First-principles data

r²SCAN run on interstitial H in amorphous In-W-Zn oxide (In:W:Zn = 3:1:2), charge -1, with H bonded to Zn at 1.65 Å, In at 1.89 Å, and 2.65 Å from the nearest O (remark: a learned potential made the glass; this method's wavenumbers just missed their lab check) finished: highest harmonic vibrational frequency of H = 1532 cm⁻¹, H Bader charge = -0.40 e
r²SCAN run on V_O+H complex in a-SnZnO with Sn:Zn = 2:1, charge -1, H coordinated by 2 Sn (1.75 Å, 2.33 Å), nearest-neighbour O of H at 2.44 Å (remark: a learned potential made the glass; this method's wavenumbers just missed their lab check) finished: highest harmonic vibrational frequency of H = 1633 cm⁻¹, H Bader charge = -0.44 e
r²SCAN run on V_O+H complex in a-InNbO with In:Nb = 5:1, charge +1, H coordinated by 2 In (1.84 Å, 2.10 Å), nearest-neighbour O of H at 2.57 Å (remark: a learned potential made the glass; this method's wavenumbers just missed their lab check) finished: highest harmonic vibrational frequency of H = 1392 cm⁻¹, H Bader charge = -0.43 e
r²SCAN run on H interstitial in amorphous In-Si-O (In:Si = 14:1), charge -1, H coordinated by 2 In (1.90 Å, 2.34 Å), nearest-neighbour O of H at 2.50 Å (remark: a learned potential made the glass; this method's wavenumbers just missed their lab check) finished: highest harmonic vibrational frequency of H = 1160 cm⁻¹, H Bader charge = -0.47 e
r²SCAN run on V_O+H complex in a-InScO with In:Sc = 5:1, charge +1, H coordinated by 2 In (1.87 Å, 2.38 Å), nearest-neighbour O of H at 2.78 Å (remark: a learned potential made the glass; this method's wavenumbers just missed their lab check) finished: highest harmonic vibrational frequency of H = 1278 cm⁻¹, H Bader charge = -0.49 e
r²SCAN run on H interstitial in amorphous In-Mg-O (In:Mg = 5:1), charge -1, H coordinated by 2 In (1.78 Å, 1.88 Å), nearest-neighbour O of H at 2.28 Å (remark: a learned potential made the glass; this method's wavenumbers just missed their lab check) finished: highest harmonic vibrational frequency of H = 1789 cm⁻¹, H Bader charge = -0.41 e
r²SCAN run on hydrogen interstitial (H_i) in a-In-Sn-Zn-O with In:Sn:Zn = 4:1:1, charge -1, H coordinated by 2 In (1.82 Å, 1.91 Å), nearest-neighbour O of H at 2.49 Å (remark: a learned potential made the glass; this method's wavenumbers just missed their lab check) finished: highest harmonic vibrational frequency of H = 1667 cm⁻¹, H Bader charge = -0.42 e
r²SCAN run on hydrogen interstitial (H_i) in a-In-Sn-Zn-O with In:Sn:Zn = 1:1:1, q = -1, d(H–Zn) = 1.71, 1.72 Å, d(H–In) = 2.07 Å, nearest H···O = 2.36 Å (remark: a learned potential made the glass; this method's wavenumbers just missed their lab check) finished: highest harmonic vibrational frequency of H = 1398 cm⁻¹, H Bader charge = -0.45 e
r²SCAN run on V_O+H complex in a-InLaO with In:La = 5:1, q = +1, d(H–In) = 1.92, 2.39 Å, d(H–La) = 2.76 Å, nearest H···O = 2.81 Å (remark: a learned potential made the glass; this method's wavenumbers just missed their lab check) finished: highest harmonic vibrational frequency of H = 1223 cm⁻¹, H Bader charge = -0.53 e